GGA-PBEsol gives Cd8Zn4Se3S5Te4 in P1 an E_f of -0.53 eV atom⁻¹. GGA-PBEsol predicts that a neutral Rb-on-Cs antisite in Cs2RbI3 in I4/mmm (30-atom cell) has an average outward relaxation of the first-neighbor shell around the defect of -0.088 Å and a largest displacement of a host atom of 0.100 Å. GGA-PBE predicts that the (100) face of InAl3 in I4/mmm, tetragonal (10.5 Å slab) has a surface energy σ of 0.63 J m-2. PET-OMAD-S+D3(BJ) (machine-learned potential) gives Al2Ga4PN5 in C2, monoclinic a Hill shear modulus of 83.70 GPa, a Young's modulus (Voigt–Reuss–Hill average) of 214.8 GPa, a highest Gamma-point phonon wavenumber of the calculated cell of 668.9 cm^-1, an enthalpy of mixing ΔH_mix from the I-4m2 end members Ga2AlN3 and Ga2AlP3 of 156.5 meV per atom, a ν (Hill average) of 0.283 and an empirical-model Hv of 12.64 GPa.